{"compound": "Mo2WSe4Te2", "system": "sheet", "method": "HSE", "computed widest gap near the Fermi level [eV]": 1.750, "computed gap between filled and empty levels [eV]": 1.750}